{"formula": "CaYbAsCl", "sg": "R3m, no. 160", "xc": "r2SCAN+rVV10", "worst-axis ρ_0λ [×10⁻¹⁶ Ω m²]": 240}
{"formula": "La4SiTeS2", "sg": "P2/m, no. 10", "xc": "r2SCAN+rVV10", "worst-axis ρ_0λ [×10⁻¹⁶ Ω m²]": 32.4}